{"formula": "wurtzite BeO", "sg": "P6₃mc", "case": "Mg dopant on a Be site (Mg_Be), defect charge of -2", "xc": "HSE06", "on-site force constant of Mg (softest direction) [eV/Å²]": 17.2, "on-site force constant of Mg (intermediate direction) [eV/Å²]": 19.3, "on-site force constant of Mg (stiffest direction) [eV/Å²]": 26.8}
{"formula": "wurtzite GaN", "sg": "P6₃mc", "case": "Mg dopant on a Ga site (Mg_Ga), defect charge of -1", "xc": "PBEsol", "on-site force constant of Mg (softest direction) [eV/Å²]": 12.6, "on-site force constant of Mg (intermediate direction) [eV/Å²]": 13.9, "on-site force constant of Mg (stiffest direction) [eV/Å²]": 13.9}
{"formula": "α-Ga₂O₃", "sg": "R3̄c", "case": "Mg dopant on a Ga site (Mg_Ga), defect charge of -1", "xc": "PBEsol", "on-site force constant of Mg (softest direction) [eV/Å²]": 10.7, "on-site force constant of Mg (intermediate direction) [eV/Å²]": 13.3, "on-site force constant of Mg (stiffest direction) [eV/Å²]": 13.3}
{"formula": "4H-SiC", "sg": "P6₃mc", "case": "Mg dopant on a C site (Mg_C), 4H, C(k) site, q = +2, 2 unpaired electrons, off-center Mg", "xc": "r2SCAN", "on-site force constant of Mg (softest direction) [eV/Å²]": 6.4, "on-site force constant of Mg (intermediate direction) [eV/Å²]": 6.4, "on-site force constant of Mg (stiffest direction) [eV/Å²]": 19.2}
{"formula": "alpha-Al2O3", "sg": "R-3c", "case": "interstitial Mg, charge +2", "xc": "PBEsol", "on-site force constant of Mg (softest direction) [eV/Å²]": 18.2, "on-site force constant of Mg (intermediate direction) [eV/Å²]": 18.2, "on-site force constant of Mg (stiffest direction) [eV/Å²]": 35.0}
{"formula": "zinc-blende InP", "sg": "F4̄3m", "case": "Mg interstitial defect (Mgᵢ), defect charge of +2", "xc": "PBEsol", "on-site force constant of Mg (in any direction) [eV/Å²]": 6.1}
{"formula": "cubic GaAs", "case": "Mg interstitial defect (Mgᵢ), defect charge of +2", "xc": "PBEsol", "on-site force constant of Mg (in any direction) [eV/Å²]": 6.8}
{"formula": "wurtzite InN", "sg": "P6₃mc", "case": "Mg dopant on an In site (Mg_In), defect charge of -1", "xc": "PBEsol", "remark": "the host's gap nearly or wholly closes in this functional", "on-site force constant of Mg (softest direction) [eV/Å²]": 9.4, "on-site force constant of Mg (intermediate direction) [eV/Å²]": 9.9, "on-site force constant of Mg (stiffest direction) [eV/Å²]": 9.9}
{"formula": "zinc-blende BP", "case": "Mg interstitial defect (Mgᵢ), defect charge of +2", "xc": "HSE06", "remark": "from a small supercell, whose images affect the defect strongly", "on-site force constant of Mg (in any direction) [eV/Å²]": 21.6}
{"formula": "wurtzite AlN", "case": "Mg interstitial defect (Mgᵢ), defect charge of +2", "xc": "HSE06", "on-site force constant of Mg (softest direction) [eV/Å²]": 16.3, "on-site force constant of Mg (intermediate direction) [eV/Å²]": 22.6, "on-site force constant of Mg (stiffest direction) [eV/Å²]": 22.6}
{"formula": "diamond-cubic Ge", "sg": "Fd-3m", "case": "interstitial Mg, charge +2", "xc": "HSE06", "on-site force constant of Mg (in any direction) [eV/Å²]": 6.2}
{"formula": "diamond (C)", "case": "Mg interstitial defect (Mgᵢ), defect charge of +2", "xc": "PBEsol", "remark": "from a small supercell, whose images affect the defect strongly", "on-site force constant of Mg (in any direction) [eV/Å²]": 57.9}
{"formula": "bixbyite In₂O₃", "case": "Mg dopant on an In site (Mg_In), C2 site of the In sublattice, net charge -1", "xc": "r2SCAN", "on-site force constant of Mg (softest direction) [eV/Å²]": 6.4, "on-site force constant of Mg (intermediate direction) [eV/Å²]": 8.2, "on-site force constant of Mg (stiffest direction) [eV/Å²]": 8.7}
{"formula": "zinc-blende GaSb", "sg": "F4̄3m", "case": "Mg dopant on a Ga site (Mg_Ga), defect charge of -1", "xc": "PBEsol", "remark": "the host's gap nearly or wholly closes in this functional", "on-site force constant of Mg (in any direction) [eV/Å²]": 6.0}
{"formula": "zinc-blende ZnSe", "sg": "F4̄3m", "case": "Mg dopant on a Zn site (Mg_Zn), charge state q = 0", "xc": "HSE06", "on-site force constant of Mg (in any direction) [eV/Å²]": 6.7}
{"formula": "BN", "sg": "F4̄3m", "case": "Mg interstitial defect (Mgᵢ), defect charge of +2", "xc": "HSE06", "remark": "from a small supercell, whose images affect the defect strongly", "on-site force constant of Mg (in any direction) [eV/Å²]": 49.7}
{"formula": "GaInZnO₄", "sg": "R3m", "case": "Mg dopant on a Ga site (Mg_Ga), ordered host, defect in charge state -1", "xc": "HSE06", "on-site force constant of Mg (softest direction) [eV/Å²]": 11.7, "on-site force constant of Mg (intermediate direction) [eV/Å²]": 13.5, "on-site force constant of Mg (stiffest direction) [eV/Å²]": 13.5}
{"formula": "zinc-blende BAs", "case": "Mg dopant on a B site (Mg_B), defect charge of -1", "xc": "r2SCAN", "on-site force constant of Mg (in any direction) [eV/Å²]": 14.4}
{"formula": "zinc-blende GeSi", "case": "Mg interstitial defect (Mgᵢ), ordered host, defect in charge state +2", "xc": "r2SCAN", "on-site force constant of Mg (in any direction) [eV/Å²]": 7.4}
{"formula": "β-Si₃N₄", "sg": "P6₃/m", "case": "Mg dopant on a Si site (Mg_Si), charge state 0, 2 unpaired spins", "xc": "HSE06", "remark": "its small supercell probably lowers the symmetry; the force constants are rough", "on-site force constant of Mg (softest direction) [eV/Å²]": 12.1, "on-site force constant of Mg (intermediate direction) [eV/Å²]": 17.3, "on-site force constant of Mg (stiffest direction) [eV/Å²]": 23.3}